Relaxed structures from a DFT study of interstitial H near the interface of HfO2 on GaN(0001)

They can include metastable forms and reference structures, such as a clean host or a free molecule. Learned potentials proposed many of the starting structures, and made any amorphous part.

A periodic cell (Ga75H5Hf36N75O73, charge +1), relaxed in r2SCAN:
264
Lattice="11.4785 0 0 -0.4415 11.47 0 0.3635 -0.1144 23.3649" pbc="T T T"
N 6.724 0.461 0.069
N 8.911 2.633 0.085
N 5.754 3.459 0.085
N 2.576 4.018 0.146
N 4.884 6.449 0.14
N 10.262 7.905 0.082
N 1 10.326 0.102
N 0.59 1.684 0.157
N 10.897 4.734 0.172
N 7.014 8.674 0.197
N 4.192 9.444 0.177
N 3.668 1.041 0.321
N 8.003 5.675 0.264
N 1.868 7.141 0.264
N 9.34 10.979 0.298
Ga 0.504 8.552 0.71
Ga 8.831 9.122 0.698
Ga 8.476 0.881 0.79
Ga 5.396 1.689 0.841
Ga 10.675 2.921 0.826
Ga 7.528 3.833 0.792
Ga 4.37 4.641 0.756
Ga 1.153 5.086 0.805
Ga 9.812 6.16 0.839
Ga 5.863 10.131 0.83
Ga 2.808 10.662 0.753
Ga 2.263 2.235 0.921
Ga 3.697 7.764 0.92
Ga 0.111 0.002 0.955
Ga 6.648 6.901 0.952
H 1.905 6.804 1.231
N 8.469 0.8 2.749
N 4.441 4.627 2.74
N 1.347 5.371 2.744
N 0.511 8.443 2.709
N 8.888 9.179 2.705
N 2.734 10.716 2.745
N 5.38 1.583 2.779
N 2.271 2.301 2.843
N 10.674 3.041 2.794
N 7.572 3.857 2.759
N 9.77 6.148 2.787
N 3.579 7.677 2.832
N 5.83 10.015 2.787
N 0.069 -0.003 2.856
N 6.666 6.899 2.852
Ga 6.711 0.314 3.424
Ga 3.619 1.022 3.413
Ga 8.896 2.572 3.418
Ga 5.794 3.373 3.4
Ga 2.696 4.105 3.416
Ga 11.068 4.844 3.426
Ga 8.015 5.627 3.442
Ga 4.893 6.382 3.448
Ga 1.792 7.167 3.445
Ga 10.219 7.941 3.391
Ga 7.139 8.711 3.411
Ga 4.063 9.479 3.423
Ga 0.982 10.195 3.421
Ga 9.315 10.952 3.404
Ga 0.502 1.789 3.472
N 6.704 0.269 5.365
N 3.606 1.02 5.358
N 0.498 1.791 5.406
N 8.9 2.556 5.376
N 5.804 3.339 5.351
N 2.702 4.098 5.367
N 11.091 4.848 5.38
N 8.012 5.623 5.388
N 4.912 6.388 5.385
N 1.814 7.142 5.379
N 10.217 7.917 5.357
N 7.135 8.679 5.366
N 4.049 9.439 5.37
N 0.955 10.191 5.374
N 9.329 10.955 5.359
Ga 11.535 -0.005 6.003
Ga 8.465 0.764 6.014
Ga 5.376 1.539 5.975
Ga 2.277 2.297 5.987
Ga 10.659 3.069 6.041
Ga 7.574 3.832 6.002
Ga 4.476 4.602 5.997
Ga 1.374 5.357 6.025
Ga 9.779 6.136 6.021
Ga 6.682 6.904 6.018
Ga 3.588 7.661 6.015
Ga 0.489 8.417 6.027
Ga 8.892 9.181 6.028
Ga 5.815 9.951 6.007
Ga 2.722 10.706 6.004
N 5.387 1.51 7.911
N 2.281 2.286 7.93
N 4.489 4.59 7.936
N 2.717 10.691 7.946
N 11.536 -0.001 7.953
N 8.469 0.738 7.966
N 10.672 3.064 8.011
N 7.586 3.815 7.951
N 1.38 5.349 7.985
N 9.777 6.12 7.981
N 6.676 6.894 7.976
N 3.579 7.643 7.97
N 0.485 8.398 7.981
N 8.891 9.173 7.985
N 5.806 9.927 7.954
Ga 3.622 1.015 8.536
Ga 5.806 3.291 8.535
Ga 6.694 0.23 8.588
Ga 0.533 1.765 8.6
Ga 8.892 2.518 8.586
Ga 2.731 4.063 8.553
Ga 11.094 4.863 8.648
Ga 8.001 5.61 8.588
Ga 4.907 6.37 8.606
Ga 1.819 7.136 8.617
Ga 7.127 8.677 8.649
Ga 4.048 9.425 8.601
Ga 0.94 10.197 8.567
Ga 9.353 10.943 8.645
Ga 10.193 7.899 8.654
N 6.702 0.203 10.531
N 3.648 1.008 10.457
N 5.811 3.261 10.457
N 2.768 4.039 10.488
N 7.976 5.59 10.535
N 0.935 10.196 10.499
N 0.565 1.766 10.577
N 8.894 2.484 10.558
N 4.88 6.359 10.572
N 1.798 7.119 10.6
N 10.183 7.886 10.614
N 7.115 8.68 10.604
N 4.033 9.418 10.555
N 9.376 10.936 10.61
N 11.106 4.862 10.66
Ga 7.546 3.786 11.047
Ga 5.401 1.497 11.15
Ga 2.376 2.266 11.122
Ga 10.673 3.033 11.075
Ga 4.529 4.532 11.135
Ga 1.474 5.277 11.145
Ga 0.466 8.448 11.126
Ga 2.707 10.718 11.072
Ga 8.441 0.669 11.172
Ga 6.669 6.893 11.16
Ga 3.566 7.659 11.197
Ga 11.579 -0.026 11.251
Ga 9.697 6.122 11.298
Ga 5.77 9.944 11.282
Ga 8.877 9.163 11.36
O 10.596 2.795 12.93
O 7.5 3.646 12.909
H 8.855 9.256 12.912
O 2.504 11.001 12.858
O 5.394 1.268 12.951
O 2.522 2.346 13.008
O 4.823 4.215 12.959
O 2.093 5.252 12.951
O 6.403 6.861 13.003
O 0.628 8.611 12.999
O 0.337 0.049 13.127
O 8.308 0.591 13.102
O 9.218 6.23 13.066
O 3.39 7.85 13.087
O 5.638 9.918 13.142
Hf 0.703 1.901 13.948
Hf 8.81 2.451 13.89
Hf 1.536 7.022 13.889
Hf 3.955 0.778 14.135
Hf 6.474 5.071 14.108
Hf 5.126 7.995 14.198
Hf 1.236 10.166 14.332
Hf 3.373 4.328 14.356
O 4.722 6.005 14.646
O 11.429 5.951 14.65
Hf 6.897 11.032 14.627
O 8.874 4.104 15.034
Hf 9.421 6.182 14.999
O 6.814 8.963 14.966
O 1.482 3.388 15.131
O 1.905 0.803 15.164
O 3.099 10.402 15.152
O 10.46 1.823 15.352
O 4.022 2.477 15.421
O 2.415 5.901 15.423
O 5.59 0.338 15.544
O 7.761 1.7 15.539
O 1.432 8.262 15.481
O 7.426 6.334 15.617
O 6.004 4.076 15.804
O -0.132 10.169 15.799
O 8.553 10.678 15.879
O 4.272 8.31 16.141
O 9.71 7.917 16.23
Hf 0.688 4.89 16.278
Hf 10.692 0.161 16.666
Hf 6.024 2.179 16.698
Hf 7.816 8.746 16.652
O 9.971 5.244 16.803
Hf 4.206 10.319 16.841
Hf 2.543 2.103 16.926
Hf 9.329 3.111 16.88
Hf 2.969 7.042 17.048
O 6.252 10.107 17.121
O 2.454 4.216 17.247
Hf 0.022 8.565 17.159
Hf 6.62 5.433 17.444
O 4.583 5.8 17.367
O 0.749 6.523 17.48
O 0.862 1.227 17.584
O 7.514 3.421 17.601
O 11.328 3.598 17.586
O 3.537 0.406 17.697
O 2.073 8.816 17.905
O 9.788 1.426 18.023
O 6.846 7.473 17.95
O 4.335 2.681 18.148
O 10.679 10.19 18.174
O 6.15 0.874 18.345
O 8.252 9.503 18.639
Hf 3.734 4.568 18.825
Hf 10.375 5.602 18.782
O 8.406 5.785 18.753
O 4.446 9.823 18.861
O 10.543 7.622 19.098
Hf 6.441 10.51 19.126
Hf 11.505 2.3 19.194
O 5.802 4.736 19.246
O 2.989 6.572 19.187
O 1.941 3.14 19.45
Hf 4.371 0.965 19.62
O 10.04 3.749 19.617
Hf 7.944 7.535 19.735
Hf 2.879 8.878 19.747
Hf 9.701 10.433 19.923
O 11.448 0.551 20.279
O 8.415 0.119 20.394
O 6.502 8.895 20.424
O 2.439 10.697 20.37
O 5.784 -0.042 20.741
O 5.542 2.398 20.732
O 3.852 4.627 20.981
O 9.957 5.929 21.028
O 1.449 7.908 20.974
O 9.099 8.707 20.98
O 4.062 7.921 21.13
O 2.889 1.508 21.18
O 7.913 3.366 21.244
Hf 6.115 4.313 21.151
O 1.231 5.218 21.167
O 6.868 6.415 21.168
O 11.234 9.822 21.187
O 11.533 2.824 21.314
Hf 10.909 7.772 21.268
Hf 7.142 1.271 21.458
Hf 1.993 3.329 21.509
Hf 2.741 6.372 21.454
Hf 1.468 -0.078 21.561
Hf 9.918 3.956 21.651
Hf 5.835 8.028 22.04
H 8.25 5.796 22.638
H 9.779 10.89 22.649
H 3.98 1.037 22.669

A periodic cell (Ga75H5Hf36N75O73, net moment 1 μB), relaxed in r2SCAN:
264
Lattice="11.4785 0 0 -0.4415 11.47 0 0.3635 -0.1144 23.3649" pbc="T T T"
N 8.936 2.513 0.032
N 4.929 6.286 0.046
N 6.746 0.357 0.111
N 5.808 3.251 0.061
N 2.58 3.865 0.057
N 10.979 4.659 0.142
N 1.84 6.965 0.101
N 10.26 7.823 0.111
N 4.218 9.254 0.113
N 3.665 0.882 0.164
N 0.559 1.465 0.152
N 7.005 8.572 0.204
N 0.994 10.169 0.229
N 8.026 5.568 0.267
N 9.34 10.854 0.361
Ga 4.391 4.47 0.678
Ga 0.571 8.364 0.748
Ga 8.495 0.767 0.819
Ga 2.254 2.091 0.848
Ga 10.724 2.83 0.792
Ga 7.559 3.716 0.779
Ga 1.282 5.179 0.761
Ga 9.844 6.056 0.834
Ga 3.571 7.528 0.833
Ga 8.816 9.015 0.751
Ga 5.844 10.029 0.827
Ga 5.37 1.505 0.862
Ga 6.641 6.788 0.937
Ga -0.322 11.281 1.038
H 2.579 10.627 1.94
N 7.579 3.754 2.745
N 4.446 4.512 2.68
N 1.363 5.257 2.728
N 0.506 8.326 2.738
N 8.876 9.078 2.741
N 8.46 0.708 2.774
N 5.354 1.476 2.79
N 2.264 2.189 2.784
N 10.677 2.938 2.761
N 9.777 6.042 2.778
N 6.662 6.797 2.838
N 3.581 7.568 2.768
N 5.81 9.918 2.78
N 2.698 10.63 2.949
N -0.391 11.36 2.924
Ga 6.697 0.215 3.431
Ga 8.903 2.482 3.419
Ga 5.796 3.278 3.379
Ga 2.697 4 3.376
Ga 11.09 4.742 3.397
Ga 8.018 5.529 3.429
Ga 4.884 6.272 3.41
Ga 1.804 7.041 3.393
Ga 10.214 7.83 3.403
Ga 7.12 8.608 3.414
Ga 4.071 9.337 3.417
Ga 9.29 10.858 3.44
Ga 3.606 0.976 3.462
Ga 0.502 1.697 3.469
Ga 0.916 10.062 3.503
N 5.802 3.265 5.337
N 2.705 4.016 5.343
N 6.692 0.197 5.373
N 3.597 0.957 5.389
N 0.501 1.723 5.406
N 8.899 2.487 5.378
N 11.093 4.774 5.362
N 8.008 5.55 5.378
N 4.902 6.308 5.359
N 1.814 7.068 5.358
N 10.211 7.841 5.366
N 7.122 8.607 5.368
N 4.04 9.36 5.368
N 0.939 10.112 5.431
N 9.317 10.884 5.387
Ga 8.454 0.7 6.022
Ga 5.372 1.477 5.987
Ga 2.272 2.237 6.008
Ga 10.659 3.006 6.036
Ga 7.567 3.765 5.998
Ga 4.472 4.528 5.988
Ga 1.379 5.287 6.003
Ga 9.777 6.059 6.011
Ga 6.67 6.827 6.003
Ga 3.578 7.58 6.006
Ga 0.489 8.326 6.041
Ga 8.884 9.105 6.031
Ga 5.803 9.88 6.01
Ga 2.719 10.636 6.018
Ga 11.083 11.404 6.021
N 5.381 1.47 7.923
N 4.485 4.541 7.938
N 11.532 -0.036 7.968
N 8.461 0.699 7.976
N 2.281 2.245 7.951
N 10.669 3.024 8.007
N 7.574 3.772 7.953
N 1.379 5.308 7.974
N 9.771 6.077 7.975
N 6.666 6.847 7.965
N 3.574 7.597 7.968
N 0.482 8.356 7.996
N 8.887 9.129 7.985
N 5.797 9.887 7.959
N 2.716 10.659 7.962
Ga 6.686 0.195 8.593
Ga 3.624 0.98 8.568
Ga 0.529 1.732 8.606
Ga 8.89 2.485 8.58
Ga 5.799 3.245 8.554
Ga 2.723 4.03 8.561
Ga 11.093 4.826 8.638
Ga 7.996 5.572 8.579
Ga 4.901 6.326 8.6
Ga 1.814 7.094 8.618
Ga 7.122 8.633 8.63
Ga 4.036 9.382 8.597
Ga 0.938 10.162 8.575
Ga 9.349 10.901 8.642
Ga 10.188 7.856 8.652
N 6.7 0.191 10.539
N 3.66 1.001 10.504
N 5.806 3.225 10.49
N 2.756 4.033 10.501
N 7.974 5.58 10.531
N 0.936 10.198 10.513
N 0.565 1.76 10.579
N 8.894 2.48 10.553
N 4.874 6.338 10.575
N 1.79 7.113 10.608
N 10.177 7.875 10.613
N 7.115 8.66 10.584
N 4.018 9.403 10.55
N 9.38 10.917 10.605
N 11.1 4.856 10.651
Ga 7.545 3.78 11.038
Ga 8.452 0.665 11.143
Ga 2.369 2.261 11.139
Ga 10.674 3.03 11.065
Ga 4.52 4.511 11.135
Ga 6.664 6.883 11.146
Ga 0.456 8.45 11.119
Ga 2.706 10.708 11.105
Ga 5.412 1.464 11.231
Ga 1.457 5.277 11.154
Ga 3.561 7.645 11.192
Ga 5.767 9.918 11.228
Ga 11.572 -0.02 11.255
Ga 9.698 6.113 11.292
Ga 8.87 9.15 11.354
O 10.602 2.856 12.925
O 7.498 3.707 12.91
H 8.823 9.251 12.906
O 2.503 11.052 12.889
O 2.509 2.408 13.036
O 4.79 4.202 12.966
O 2.05 5.306 12.968
O 6.399 6.918 12.994
O 0.601 8.691 12.994
O 0.318 0.14 13.127
O 8.344 0.644 13.053
O 5.463 1.176 13.063
O 9.222 6.261 13.061
O 3.37 7.905 13.082
O 5.614 9.918 13.083
Hf 8.805 2.509 13.87
Hf 1.523 7.112 13.875
Hf 0.698 1.993 13.975
Hf 6.429 5.116 14.081
Hf 3.899 0.829 14.226
Hf 5.121 8.063 14.176
Hf 1.174 10.261 14.33
Hf 3.34 4.402 14.36
Hf 6.745 11.183 14.49
O 4.681 6.045 14.599
O 11.412 6.069 14.679
O 8.952 4.157 15.038
Hf 9.389 6.245 14.99
O 6.712 9.139 15.016
O 1.858 0.871 15.159
O 1.454 3.486 15.206
O 3.009 10.494 15.22
O 7.632 1.759 15.384
O 10.412 1.904 15.366
O 2.396 6.029 15.406
O 3.977 2.565 15.458
O 7.4 6.35 15.542
O 1.36 8.37 15.491
O 5.528 0.341 15.629
O 11.209 10.247 15.733
O 6.009 4.14 15.788
O 8.393 10.864 15.933
O 4.265 8.387 16.072
O 9.626 8.035 16.21
Hf 0.697 5.058 16.311
Hf 10.63 0.251 16.667
Hf 6.022 2.255 16.653
Hf 7.741 8.999 16.679
O 9.988 5.362 16.842
Hf 9.403 3.244 16.879
Hf 2.5 2.292 17.039
Hf 2.988 7.163 17.033
Hf 4.045 10.344 16.961
Hf 11.366 8.639 17.071
O 2.49 4.475 17.279
O 4.689 5.955 17.326
Hf 6.707 5.498 17.412
O 6.039 10.013 17.376
O 0.812 1.282 17.505
O 7.565 3.496 17.542
O 0.73 6.717 17.528
O 11.39 3.72 17.616
O 3.531 0.629 17.692
O 6.989 7.516 17.89
O 2.348 9.043 17.855
O 9.787 1.537 18.033
O 4.465 2.886 18.105
O 10.649 10.243 18.157
O 6.255 1.013 18.34
O 8.214 9.676 18.68
Hf 3.858 4.769 18.772
O 8.44 5.776 18.829
Hf 10.408 5.657 18.876
O 3.058 6.758 19.1
O 10.303 7.692 19.12
O 4.253 10.352 19.116
Hf 11.533 2.318 19.164
O 2.071 2.935 19.224
O 5.882 4.913 19.253
Hf 6.418 10.655 19.279
Hf 4.54 1.192 19.529
O 10.117 3.764 19.669
Hf 8.008 7.618 19.663
Hf 2.913 8.96 19.833
Hf 9.67 10.521 19.951
O 11.498 0.562 20.194
O 6.429 8.914 20.38
O 8.457 0.249 20.49
O 5.625 2.579 20.693
O 1.282 5.112 20.794
O 1.321 7.898 20.778
O 5.856 0.181 20.851
O 3.866 4.719 20.913
O 2.885 1.415 21.043
O 9.041 8.809 21.033
O 10.094 5.941 21.079
O 7.006 6.473 21.143
O 4.048 7.88 21.109
Hf 6.188 4.477 21.159
O 2.543 10.367 21.221
O 0.24 2.788 21.3
Hf 2.181 3.344 21.331
O 7.982 3.533 21.297
Hf 10.83 7.878 21.34
O 11.181 9.921 21.264
Hf 2.597 6.426 21.379
Hf 7.207 1.463 21.606
Hf 1.359 0.061 21.673
Hf 10.055 3.957 21.688
Hf 5.872 7.967 22.019
H 4.073 1.127 22.569
H 8.294 5.693 22.64
H 9.797 10.738 22.713
Ga 3.194 10.329 23.079

A periodic cell (Ga75H5Hf36N75O73, net moment 1 μB), relaxed in r2SCAN:
264
Lattice="11.4785 0 0 -0.4415 11.47 0 0.3635 -0.1144 23.3649" pbc="T T T"
N 1.047 10.307 0.033
N 6.737 0.426 0.066
N 8.968 2.605 0.066
N 5.795 3.387 0.06
N 2.58 3.976 0.094
N 10.994 4.734 0.137
N 4.923 6.379 0.096
N 1.897 7.002 0.057
N 10.314 7.891 0.085
N 0.582 1.596 0.166
N 7.023 8.636 0.196
N 4.187 9.35 0.196
N 8.04 5.647 0.258
N 9.347 10.921 0.318
N 3.697 0.998 0.355
Ga 0.689 8.462 0.471
Ga 4.384 4.572 0.704
Ga 8.843 9.069 0.695
Ga 2.839 10.62 0.743
Ga 8.501 0.848 0.771
Ga 10.747 2.919 0.808
Ga 7.563 3.791 0.761
Ga 1.281 5.27 0.764
Ga 9.866 6.127 0.804
Ga 5.862 10.085 0.822
Ga 5.419 1.639 0.862
Ga 2.26 2.207 0.881
Ga 6.649 6.861 0.931
Ga 3.586 7.601 0.862
Ga -0.317 11.389 0.957
H -0.258 8.347 2.448
N 0.749 8.482 2.529
N 8.48 0.753 2.742
N 7.57 3.791 2.736
N 4.443 4.575 2.706
N 1.35 5.323 2.737
N 8.867 9.129 2.726
N 2.756 10.696 2.737
N 5.393 1.545 2.793
N 2.271 2.261 2.819
N 10.68 3.004 2.78
N 9.754 6.073 2.777
N 6.668 6.852 2.842
N 3.588 7.621 2.796
N 5.817 9.989 2.78
N -0.372 11.41 2.859
Ga 6.72 0.279 3.427
Ga 3.627 0.998 3.402
Ga 8.908 2.526 3.408
Ga 5.79 3.332 3.393
Ga 2.696 4.061 3.393
Ga 11.091 4.792 3.42
Ga 7.974 5.535 3.432
Ga 4.887 6.33 3.424
Ga 1.825 7.079 3.384
Ga 7.072 8.677 3.412
Ga 4.053 9.425 3.394
Ga 1.024 10.206 3.417
Ga 9.317 10.914 3.421
Ga 0.508 1.751 3.455
Ga 9.838 7.763 3.603
N 5.799 3.309 5.347
N 1.798 7.114 5.342
N 6.701 0.237 5.37
N 3.6 0.99 5.354
N 0.496 1.753 5.395
N 8.898 2.524 5.372
N 2.699 4.067 5.354
N 11.086 4.813 5.381
N 8.005 5.586 5.384
N 4.904 6.354 5.371
N 10.174 7.868 5.445
N 7.123 8.648 5.371
N 4.04 9.404 5.353
N 0.948 10.153 5.363
N 9.323 10.921 5.373
Ga 8.458 0.74 6.023
Ga 5.369 1.51 5.974
Ga 2.273 2.269 5.983
Ga 10.659 3.03 6.041
Ga 7.566 3.793 6.006
Ga 4.468 4.572 5.993
Ga 1.372 5.33 6.015
Ga 6.668 6.867 6.021
Ga 3.574 7.629 5.998
Ga 0.495 8.382 6.02
Ga 5.795 9.924 6.009
Ga 2.72 10.676 5.999
Ga 11.092 11.434 6.007
Ga 9.765 6.054 6.077
Ga 8.854 9.178 6.084
N 5.378 1.492 7.913
N 2.273 2.27 7.929
N 4.481 4.571 7.936
N 2.706 10.675 7.944
N 11.529 -0.02 7.959
N 8.462 0.722 7.977
N 10.666 3.042 8.014
N 7.578 3.796 7.956
N 1.372 5.333 7.981
N 9.765 6.091 8.016
N 6.668 6.875 7.981
N 3.567 7.626 7.961
N 0.473 8.38 7.976
N 8.877 9.161 8.02
N 5.793 9.911 7.957
Ga 3.612 1 8.539
Ga 5.798 3.273 8.539
Ga 6.684 0.216 8.595
Ga 0.529 1.748 8.607
Ga 8.887 2.503 8.597
Ga 2.722 4.048 8.554
Ga 7.985 5.589 8.609
Ga 4.894 6.355 8.602
Ga 1.809 7.12 8.619
Ga 4.034 9.408 8.601
Ga 0.932 10.179 8.575
Ga 11.094 4.837 8.665
Ga 10.186 7.88 8.668
Ga 7.108 8.662 8.661
Ga 9.348 10.935 8.666
N 6.693 0.201 10.542
N 3.637 1.006 10.463
N 5.807 3.255 10.464
N 2.76 4.037 10.493
N 0.927 10.193 10.51
N 0.561 1.76 10.584
N 8.887 2.48 10.569
N 7.967 5.585 10.554
N 4.871 6.357 10.571
N 1.79 7.116 10.605
N 10.175 7.879 10.627
N 7.105 8.681 10.611
N 4.023 9.417 10.558
N 9.372 10.934 10.629
N 11.1 4.854 10.675
Ga 2.367 2.266 11.135
Ga 10.668 3.025 11.088
Ga 7.54 3.779 11.063
Ga 4.522 4.529 11.13
Ga 0.458 8.446 11.137
Ga 2.699 10.718 11.085
Ga 8.433 0.668 11.185
Ga 5.389 1.494 11.16
Ga 1.464 5.276 11.155
Ga 6.658 6.894 11.156
Ga 3.559 7.658 11.198
Ga 11.574 -0.023 11.272
Ga 9.693 6.115 11.316
Ga 5.759 9.944 11.286
Ga 8.869 9.159 11.37
O 10.595 2.803 12.942
O 7.506 3.666 12.931
H 8.845 9.25 12.92
O 2.499 11.034 12.867
O 5.367 1.295 12.964
O 2.512 2.388 13.029
O 4.822 4.232 12.956
O 2.083 5.266 12.961
O 6.406 6.905 12.998
O 0.623 8.635 13.011
O 0.331 0.083 13.145
O 8.3 0.608 13.111
O 9.219 6.227 13.087
O 3.385 7.875 13.087
O 5.623 9.938 13.147
Hf 8.813 2.468 13.911
Hf 1.54 7.049 13.891
Hf 0.702 1.937 13.989
Hf 6.465 5.111 14.091
Hf 3.923 0.835 14.161
Hf 5.135 8.043 14.188
Hf 1.235 10.202 14.341
Hf 3.37 4.355 14.351
O 4.715 6.038 14.627
Hf 6.884 11.079 14.642
O 11.442 5.983 14.677
Hf 9.436 6.188 15.019
O 6.824 8.999 14.969
O 8.941 4.109 15.061
O 1.886 0.816 15.166
O 1.492 3.415 15.204
O 3.092 10.451 15.164
O 10.465 1.847 15.373
O 2.423 5.923 15.434
O 5.571 0.402 15.542
O 7.763 1.708 15.536
O 3.99 2.542 15.455
O 1.46 8.28 15.486
O 7.442 6.341 15.589
O 6.044 4.105 15.781
O -0.144 10.167 15.804
O 8.558 10.717 15.867
O 4.301 8.385 16.121
O 9.705 7.944 16.231
Hf 0.703 4.953 16.323
Hf 7.839 8.831 16.647
Hf 10.711 0.181 16.671
Hf 6.015 2.23 16.694
Hf 4.205 10.402 16.845
Hf 9.368 3.139 16.908
O 9.993 5.26 16.855
Hf 2.522 2.21 17.031
Hf 2.989 7.138 17.006
O 6.254 10.182 17.111
Hf 0.005 8.596 17.179
O 4.66 5.865 17.308
O 2.434 4.347 17.364
Hf 6.691 5.465 17.422
O 0.845 1.204 17.548
O 0.727 6.596 17.52
O 7.543 3.453 17.596
O 11.393 3.609 17.611
O 3.557 0.517 17.694
O 6.894 7.513 17.914
O 2.063 8.911 17.865
O 9.803 1.435 18.042
O 4.437 2.831 18.095
O 10.655 10.21 18.197
O 6.119 0.923 18.342
O 8.216 9.581 18.651
Hf 3.844 4.723 18.781
O 8.435 5.808 18.803
O 4.445 9.837 18.833
Hf 10.413 5.62 18.852
O 3.084 6.731 19.077
O 10.432 7.658 19.113
Hf 6.396 10.576 19.145
Hf 11.536 2.268 19.185
O 5.879 4.855 19.247
O 2.149 2.694 19.315
Hf 4.322 1.154 19.611
O 10.069 3.723 19.63
Hf 7.932 7.595 19.702
Hf 2.862 8.973 19.709
Hf 9.652 10.493 19.942
O 11.386 0.588 20.316
O 2.359 10.782 20.303
O 8.362 0.177 20.414
O 6.46 8.934 20.429
O 5.712 0.061 20.73
O 5.549 2.515 20.684
O 1.357 5.123 20.669
O 1.356 7.925 20.827
O 3.903 4.703 20.937
O 9.048 8.763 21
O 10.071 5.907 21.065
O 4.013 7.961 21.11
Hf 6.169 4.414 21.159
O 6.91 6.468 21.162
O 11.186 9.882 21.224
O 2.973 1.51 21.344
O 11.685 2.869 21.284
O 7.94 3.424 21.259
Hf 2.659 6.439 21.328
Hf 10.845 7.844 21.259
Hf 2.149 3.36 21.421
Hf 7.091 1.339 21.48
Hf 1.451 -0.01 21.586
Hf 9.994 3.93 21.662
Hf 5.795 8.033 22.041
H 8.292 5.77 22.632
H 4.009 0.991 22.702
H 9.808 10.802 22.669
